First-principles data

| formula | symmetry | system | method | mean atomic volume [Å³ per atom] |
|---|---|---|---|---|
| Cd<sub>2</sub>ZnTe<sub>3</sub> | Cmc2<sub>1</sub> | (010) in-plane biaxial strain of +1% | DFT-PBE | 35 |